At the transition-state theory on ωB97M-V//r²SCAN+rVV10 with a CCSD(T) cluster correction level, the etch step (*NH)3SiF + CH3F(g) → (*NH)2SiF2 + *NH(CH3) (CH3F breaking the Si-N back bond; NH in place of three of the site's O neighbours) on α-cristobalite SiO2(101) with 4.9 ≡Si-OH per nm² (one OH per surface Si bearing it) (1.63 nm² cell) (remark: r2SCAN+rVV10 missed its lab check on barriers) shows a lg(r/s⁻¹) per free surface site at 25 °C, starting from the gas at a pressure of 1 Torr of -41.3, a lg(r/s⁻¹) per free surface site at 250 °C, starting from the gas at a pressure of 1 Torr of -23.0, a lg(r/s⁻¹) per free surface site at 600 °C, starting from the gas at a pressure of 1 Torr of -13.0, a base-10 logarithm of the forward rate constant in s⁻¹ at 25 °C, with the adsorbed state as the initial state of -37.0, a base-10 logarithm of the forward rate constant in s⁻¹ at 250 °C, with the adsorbed state as the initial state of -16.4 and a base-10 logarithm of the forward rate constant in s⁻¹ at 600 °C, with the adsorbed state as the initial state of -5.4.